{"formula": "gas-phase ion-pair formation e⁻ + PO(OMe)2 → P(OMe)2⁺ + O⁻ + e⁻", "xc": "CCSD(T)//ωB97X-D3(BJ)", "remark": "not checked against measurements", "thermochemical threshold energy at 0 K [eV]": 10.41}
{"formula": "formation of Mo(NH2)I* and HI* from Mo(NH2)I2* and H* on the (001) facet of β-Mo2N terminated by both molybdenum and nitrogen", "xc": "RPBE//rev-vdW-DF2", "remark": "this method puts whole depositions too far uphill; the program warned about an electronic state", "reaction energy (each species adsorbed separately) [eV]": 1.61}
{"formula": "amorphous SiO2 with 4.1 OH per nm²", "case": "etch step (*O)2SiCl2 + HCl(g) → (*O)SiCl3 + *OH (HCl breaking the Si-O back bond; once the site has reacted with 1 HCl), at the Si that starts bonded to O at 1.60, O at 1.61, Cl at 2.03 and Cl at 2.04 Å, whose 1.61 Å bond breaks, 1.45 nm² cell", "xc": "r2SCAN+rVV10", "remark": "one patch of a glass that a learned potential made; one site of one small amorphous model; the surface is metastable, as it has a lower form; charges from the smooth valence density", "total Bader charge of the atoms that came from the gas (at the transition state) [e]": -0.03, "total Bader charge of the atoms that came from the gas (with the products adsorbed) [e]": -0.05}
{"formula": "CoSi2", "sg": "Fm-3m", "case": "(311) surface plane, outer planes as cut: Si/Si/Co/Si at depths of 0.0/0.8/1.2/1.6 Å", "xc": "optB88-vdW//rev-vdW-DF2", "remark": "not checked against measurements", "surface energy (at mid-range chemical potentials) [J/m²]": 1.82}
{"formula": "the gas-phase reaction RhCp(CO)(PMe3) → RhCp(CO) + PMe3", "xc": "a collision-limit estimate on ωB97M-V//PBE0-D3(BJ)", "remark": "not checked against measurements; a ground state's spin is unsure", "log10 of an upper bound on the high-pressure rate constant in s⁻¹ (200 °C)": -7.6, "log10 of an upper bound on the high-pressure rate constant in s⁻¹ (300 °C)": -2.9, "log10 of an upper bound on the high-pressure rate constant in s⁻¹ (400 °C)": 0.3}
{"formula": "SiH2Me2 adsorbed on hydroxylated α-Al2O3(0001), with 15.3 bridging OH per nm²", "case": "coverage 0.73 per nm², intact", "xc": "r2SCAN+rVV10", "remark": "not checked against measurements", "adsorption energy (negative if bound) [eV]": -0.41}
{"formula": "gaseous HNEt2", "case": "name: diethylamine", "xc": "ωB97X-D3(BJ)", "zero-point energy [eV]": 4.092}
{"formula": "Si(100) (2×1) reconstructed surface with every dimer atom capped by one Cl", "case": "Si2H6 adsorbed, slab cell with a surface area of 1.18 nm²", "xc": "HSE06-D3(BJ)//r2SCAN+rVV10", "remark": "not checked against measurements; a lower, reacted state exists", "molecular adsorption energy (negative if bound) [eV]": -0.30}
{"formula": "clean (10-10)-oriented AlN surface", "case": "surface Al atom (bonded to 3 N, and to C of the adsorbate; 0.2 Å above the adsorbate-free surface's top heavy atom) beside reacted SiMe4 (split into C3H9Si (on Al and N) and CH3 (on Al)), θ = 1.08 nm⁻²", "xc": "r2SCAN ΔSCF on r2SCAN+rVV10 geometries", "remark": "its lab check passed, but had no case like this; its calibration, in a metal, may not carry over; other products may be lower", "core-level Al 2p3/2 binding energy (from the vacuum level of the adsorbate-free surface, calibrated to one measured line) [eV]": 77.86}
{"formula": "initially bare InP(110), after adsorbing 16.3 Cl per nm²", "case": "reaction HCl(g) → Cl(surface) + 1/2 H2(g), 1.47 nm² cell", "xc": "rev-vdW-DF2//r2SCAN+rVV10", "remark": "r2SCAN+rVV10 missed its lab check on metals; a rebuilt layer, which a real surface needn't reach", "mean reaction energy (from zero up to this coverage) [eV]": -0.60}
{"formula": "free-standing TiO2(110) thin film (rutile, P42/mnm, 4 cation layers)", "case": "biaxially strained by +2%, no adsorbates", "xc": "r2SCAN+rVV10", "remark": "this method missed its lab check", "change from the bulk in the spacing between cation layers 1 and 2 (counted from the surface, mean of both faces) [%]": 0.6, "change from the bulk in the spacing between cation layers 2 and 3 (counted from the surface, mean of both faces) [%]": 2.1}
{"formula": "clean monoclinic HfO2(-111) slab", "case": "surface Hf atom (bonded to 6 O, and to N of the adsorbate; 0.9 Å below the adsorbate-free surface's top heavy atom) beside reacted SiH2(NHtBu)2 (split into C4H12NSi (on Hf and O) and C4H10N (on Hf)), θ = 0.76 nm⁻²", "xc": "r2SCAN+rVV10", "remark": "other products may be lower", "shortest bond length Hf-O [Å]": 2.03, "longest bond length Hf-O [Å]": 2.27, "bond length Hf-N (to the adsorbate) [Å]": 2.48}